| crystal | space group | case | method | remark | result |
|---|---|---|---|---|---|
| monoclinic Co1 Ge4 Ni1 Pd2 | Pm | +1% biaxial strain in the (001) plane | PBEsol | - | density of states within about 0.2 eV of the Fermi level 0.333 states/eV per atom; energy relative to the unstrained cell 1.861 meV/atom; mean in-plane stress, positive in tension 2.112 GPa |
| rhombohedral Au4 Ga1 Pb1 | R3 | at 12 GPa | PBEsol | - | density of states within about 0.2 eV of the Fermi level 0.298 states/eV per atom |
| cubic In1 Pd1 | Pm3̄m | - | PBE | - | density of states within about 0.2 eV of the Fermi level 0.386 states/eV per atom |
| cubic Nd1 O3 V1 | Pm3̄m | at 4.5 GPa | PBEsol | - | density of states within about 0.2 eV of the Fermi level 1.470 states/eV per atom; spin polarisation near the Fermi level 73.75 %; largest spin moment on one atom 3.163 μB |
| cubic Co2 Ge1 Ni1 | Fm3̄m | - | PBEsol | - | density of states within about 0.2 eV of the Fermi level 1.241 states/eV per atom; mean Fermi velocity 2.328 10⁵ m/s; spin polarisation near the Fermi level -56.66 %; largest spin moment on one atom 1.017 μB |
| orthorhombic ordered RuGe₀.₅Si₀.₅ | Pmn2₁ | - | PBEsol | - | density of states within about 0.2 eV of the Fermi level 0.704 states/eV per atom |
| monoclinic Fe1 S2 Se2 Ti2 | C2/m | at 20 GPa | RPBE | - | density of states within about 0.2 eV of the Fermi level 0.411 states/eV per atom |
| TiTaW2N4 | P2/m | at 2.5 GPa | PBE | - | density of states within about 0.2 eV of the Fermi level 0.536 states/eV per atom |
| tetragonal In1 Pt6 Sb1 | P4/mmm | - | TPSS | - | density of states within about 0.2 eV of the Fermi level 0.371 states/eV per atom |
| orthorhombic Bi1 Fe1 I1 | Pmn2₁ | -2.25% uniaxial strain along [001] | LAK | - | density of states within about 0.2 eV of the Fermi level 0.440 states/eV per atom; spin polarisation near the Fermi level -25.76 %; largest spin moment on one atom 2.507 μB |
| tetragonal C1 Cr1 N1 Ti1 | P4/mmm | -2% uniaxial strain along [100] | PW91 | not the ground state | density of states within about 0.2 eV of the Fermi level 0.602 states/eV per atom; mean Fermi velocity 3.331 10⁵ m/s; spin polarisation near the Fermi level 46.20 %; largest spin moment on one atom 1.791 μB |
| trigonal Al2 C1 N1 Ti4 | P3̄m1 | on the lattice of Zr4Al2CN | PBEsol | - | density of states within about 0.2 eV of the Fermi level 0.479 states/eV per atom |